DFT results

Formula & Symmetry & System & Method & Remark & Hafnium-177 hyperfine interaction tensor eigenvalue closest to zero [MHz] & ¹⁷⁷Hf A-tensor eigenvalue of intermediate magnitude [MHz] & Largest-magnitude principal value of the ¹⁷⁷Hf hyperfine tensor [MHz] \\
\hline
HfO$_{2}$ & Pca2$_{1}$, #29 & titanium substitutional on hafnium paired with an oxygen-site vacancy, charge -2, spin 1, on the O site with 4 Hf at a mean 2.18 Å, about C1 symmetry, nucleus: Hf with 6 O at 2.06 to 2.32 Å, 3.32 Å from the atom with the most spin & hybrid DFT (HSE06) & hardly checked against measurements for such a metal; the electron may be partly the host's own; the isotropic part lacks core polarization & -4.35 & -5.26 & -5.54 \\